First-principles data

coincidence interface of Ru(0001) with two sheets of graphene, 13:16 coincidence cell, 13.9° rotation, graphene strained -1% and -1% by r2SCAN+rVV10 (remark: an idealized interface; a lower structure may exist) => lowest formation energy of an interfacial Ru vacancy (against bulk Ru) 1.23 eV, lowest formation energy of an interfacial Ru interstitial (against bulk Ru) 3.75 eV
the coincidence interface of Ru(0001) with TiN(001), matched at 16:11 surface cells, rotated by 4.3°, TiN strained by 3.1% and -0.2% by r²SCAN (remark: an idealized interface) => lowest formation energy of an interfacial Ru vacancy (against bulk Ru) 0.52 eV, lowest formation energy of an interfacial Ru interstitial (against bulk Ru) 3.90 eV